Calculated properties

compound, system, theory, remark, intensity-weighted centroid of the harmonic frequencies [cm^-1], harmonic wavenumber with deuterium substituted for hydrogen [cm^-1]
H-terminated Si(100)-(2×1) (one H per dimer atom), "band of the C-C stretch of CH bonded to two C and Ru (the higher in wavenumber of 2 such; 2 modes per cell) at the reacting site after the step Si-H* + RuCp2 → Si-Ru(C5H5)* + CpH, lateral cell size 1.2 nm²", r2SCAN+rVV10, the product may have lower forms, 1369, 1339
alpha-cristobalite SiO2 (101) surface carrying 4.9 × 10¹⁴ single silanols/cm², "band of the skeletal bend at C bonded to Mo and O (mixed with the skeletal bend at Mo bonded to five C and O; the highest in wavenumber of 4 such; 2 modes per cell) at the reacting site after the step Mo(CO)6 → Mo(CO)5* + CO, lateral cell size 1.6 nm²", r2SCAN+rVV10, such values missed their lab check in r2SCAN+rVV10; the product may have lower forms, 613, 612